crystal, case, functional, remark, potential energy referenced to the undisturbed surface and a distant projectile [eV]
clean (100) surface of silicon with buckled dimers in a p(2×2) arrangement, "one impact of a neutral 50 eV Ar atom, incident at 30° from the normal, on a line that passes 0.69 Å from Si at the top and 1.27 Å from Si 1.4 Å below the top, slab at 0 K, at the moment of the greatest force on the projectile", RPBE on r2SCAN geometries, "not checked against measurements; one trajectory, not a mean", 17.58
"(0001) surface of α-quartz SiO2 with 9.7 geminal silanols per nm², after 6.3 OH/nm² have been substituted by F", "one impact of a neutral 25 eV Ar atom, incidence along the surface normal, lateral distance 0.42 Å to an F at the top and 1.70 Å to a H 0.1 Å below the top, slab temperature 0 K, at peak projectile force", PBEsol on r2SCAN geometries, "not checked against measurements; one trajectory, not a mean", 8.97